Calculated properties

When Ti$_2$GaN MAX phase(20$\bar{2}$1) surface is calculated with r²SCAN+rVV10, the surface energy is 2.2 J/m2. When the (0001) surface of Y2N (R-3m) is calculated with DFT (r2SCAN), the surface energy is 0.9 J/m2. We ran DFT (r2SCAN) on BaReN$_3$(1 3 0) surface (C2/c, No. 15) and found that its surface energy is 0.6 J/m2. We ran DFT (r2SCAN) on the (010) surface of MgPdZn (Cmcm) and found that its surface energy is 1.1 J/m2.